First-principles data

According to r²SCAN, BaSr5O6 [C2/m] has a hole effective mass at 35° from the a axis of 0.48 m_0, a valence-band hole effective mass at an angle of 35° to the reciprocal axis c* of 9.6 m_0 and a b-axis hole mass m_h,b of 27 m_0.

According to r²SCAN, ZrTi4Ni2 [Cmmm] has a principal EFG component V_zz at the Zr site of 1.25 ×10²¹ V/m², a Zr quadrupolar asymmetry parameter η_Q of 0.90, an abs(C_Q) for Zr of 5.30 MHz, a highest Zr NQR frequency of 1.43 MHz, a principal EFG component V_zz at the Ni site of -0.39 ×10²¹ V/m² and a Ni quadrupolar asymmetry parameter η_Q of 0.61.